Formula  Space group  System  Method  Electron affinity [eV]
tetragonal CdKRbO2  I4mm, tetragonal  (100)-oriented surface, film thickness 8.0 Å  DFT-r2SCAN  1.28
orthorhombic CdNaAs  Pnma, orthorhombic  (010)-oriented surface, film thickness 8.9 Å  WC  3.52